silicon, complex of substitutional zinc and an interstitial chromium atom, overall spin moment 3 μB when the defect charge is +1, 4 μB when it is 0 / HISS (remark: such values missed their lab check) / vertical emission energy for radiative electron capture at charge state +1: 0.81 eV / vertical photoionisation energy for electron release from charge state 0: 1.05 eV / vertical emission energy for recombination of a valence band hole with the defect in charge state 0: 0.37 eV / vertical photoionisation energy for hole release from charge state +1: 0.61 eV
amorphous Si30B8O72 (borosilicate glass, 4 B : 15 Si), one NH3 molecule, most stable site in a single supercell, center 2.19 Å from the nearest unperturbed host atom, shortest guest–host distance d(N–B) = 1.67 Å / r2SCAN+rVV10 (remark: not checked against measurements; the glass is a bond-switching model) / energy of solution from the gas phase (negative if energetically favourable): -1.07 eV / zero-point vibrational energy (ZPVE) correction to the solution energy: 0.18 eV
amorphous In-Zn oxide (In:Zn = 1:2), In atom (with a share of the trapped electrons; neighbours O at 2.11, 2.15, 2.26 and 2.31 Å; nearest metal In at 2.86 Å; 4.88 Å from the defect) at interstitial H (charge -1; as a hydroxyl; nearest metals Zn at 2.2 Å, Zn at 2.2 Å, Zn at 2.6 Å, In at 2.7 Å and In at 2.9 Å) / LAK on r2SCAN geometries (remark: such values missed their lab check, which had only other elements; a learned potential made the glass; it may ionize in a larger cell; metals trap two of the electrons, and in HSE06 such forms are almost never as stable as charge +1; the sign means little, as η is near 1) / indium-115 quadrupolar coupling C_Q: -191 MHz / quadrupole asymmetry parameter η: 0.94
clean Al(111), N atom (in NH2; bonded to 2 H, and to 2 Al of the surface) of the adsorbed product of the step NH3 → NH2* + H* (NH3 dissociates at a bond to H), coverage = 0.91/nm2 / r2SCAN ΔSCF on r2SCAN+rVV10 geometries (remark: its lab check passed, but had no case like this; the product may have lower forms) / BE(N 1s) relative to the Fermi edge with single-line experimental calibration: 398.57 eV
a-InZnO (In:Zn = 1:1), O atom (bonded to 3 In and 1 Zn at 1.93 to 2.32 Å), defect-free quenched configuration #7 / r²SCAN (remark: such values missed their lab check; a learned potential made the glass) / ¹⁷O quadrupolar coupling constant C_Q: -1.52 MHz / quadrupole asymmetry parameter η: 0.62
tantalum nitride (space group P-6m2, No. 187), free-standing 0.72 nm thick (0001) film, 5 atomic layers, Ta-terminated on both sides, ordered F adlayer of 6.7 atoms/nm² on the top surface / PBEsol on rescaled r2SCAN geometries (remark: not checked against measurements) / energy of adsorption per fluorine atom from 1/2 F2, negative when bound, neglecting zero-point vibrations: -4.91 eV
aqueous Si-O scission with H3PO4 as the etching species (Si(OH)F2-OSiH3 cluster for SiO2), 3 additional explicit water molecules, 1 M etchant, associative mechanism / ωB97M-V/C-PCM//B3LYP-D4 (remark: this method missed its lab check) / G_rel of the 1st intermediate (adduct, T = 25 °C, referenced to separated reactants): 20.6 kJ/mol / ΔG of the product complex vs. separated reactants (25 °C): 25.5 kJ/mol
amorphous In-Ga-Zn oxide (In:Ga:Zn = 2:3:1), In atom (bonded to 6 O; 3.31 Å from the defect) at interstitial H (charge -1; as H on metal; nearest metals In at 2.0 Å, In at 2.0 Å, Ga at 2.6 Å, Zn at 3.2 Å and In at 3.3 Å) / r²SCAN (remark: such values missed their lab check, which had only other elements; a learned potential made the glass; usually not the lowest form at this charge) / indium-115 quadrupolar coupling C_Q: -110 MHz / quadrupole asymmetry parameter η: 0.82